DFT results

At the r²SCAN+rVV10 with HSE06 band edges level, C incorporated on the As sublattice (CAs) in monoclinic SiAs (space group #12) (4i site at (0.33, 0, 0.33)) shows an emission FWHM at 300 K for electron capture in charge state 0 of 0.21 eV. At the r²SCAN with HSE06 band edges level, Tb incorporated on the Ca sublattice (TbCa) in CaBi2HfO6 (space group #146) shows a photoluminescence linewidth at 300 K for recombination of a valence-band hole with the defect in charge state -1 of 0.55 eV. At the r²SCAN+rVV10 with HSE06 band edges level, F incorporated on the S sublattice (FS) in Mg3Se2S (space group #9) shows a photoluminescence linewidth at 300 K for recombination of a valence-band hole with the defect in charge state 0 of 0.52 eV. According to r²SCAN with HSE06 band edges, interstitial H (H(i)) in arsenopyrite-type RuSbS has a photoluminescence linewidth at 300 K for recombination of a valence-band hole with the defect in charge state 0 of 0.29 eV. At the r²SCAN with HSE06 band edges level, Mg incorporated on the Ga sublattice (MgGa) in Ca6GaN5 (space group #193) (remark: further charges may be stable) shows an emission FWHM at 300 K for electron capture in charge state 0 of 0.44 eV. According to r²SCAN with HSE06 band edges, N incorporated on the O sublattice (NO) in alpha-PbO2-type SnO2 (space group #60) has a photoluminescence linewidth at 300 K for recombination of a valence-band hole with the defect in charge state -1 of 0.61 eV. According to r²SCAN+rVV10 with HSE06 band edges, an As vacancy defect (VAs) in ordered GaSb0.75As0.25 (space group #121) has a photoluminescence linewidth at 300 K for recombination of a valence-band hole with the defect in charge state 0 of 0.22 eV. According to r²SCAN with HSE06 band edges, As on Si's site in β-Ca2SiO4 (space group P21/c) has a photoluminescence linewidth at 300 K for recombination of a valence-band hole with the defect in charge state -1 of 0.84 eV.